low-density a-InGaZnO₄ (ρ = 5.24 g/cm³), O atom (neighbours Zn at 1.89 Å (which has 3 O), In at 2.11 Å (5 O), In at 2.17 Å (5 O); 2.7 Å from the defect) at an O vacancy (charge 0; the missing O was bonded to 2 Ga and 1 Zn; nearest metals Ga at 1.4 Å, Ga at 1.6 Å, Zn at 2.2 Å, Ga at 3.3 Å and In at 3.3 Å), broadened by 1 eV, energy scale aligned to the experimental peak of ZnO by LAK with a full core hole on r2SCAN geometries (remark: not checked against measurements; a learned potential made the glass) -> O K-edge XAS peak cross-section (1st of 2 peaks) 1.19 Mb, peak absorption cross section at the oxygen K edge (2nd peak out of 2) 0.60 Mb
amorphous InGaZnO_x (In/Ga/Zn molar ratio 4/1/1), O atom (neighbours Zn at 2.02 Å (which has 4 O), In at 2.16 Å (5 O), In at 2.16 Å (6 O), In at 2.39 Å (7 O)), quenched sample no. 6, free of defects, convolved with a 1 eV broadening function, energies calibrated on the observed peak of ZnO by r2SCAN with a full core hole (remark: not checked against measurements; a learned potential made the glass) -> O K-edge XAS peak cross-section (1st of 2 peaks) 1.01 Mb, peak absorption cross section at the oxygen K edge (2nd peak out of 2) 0.97 Mb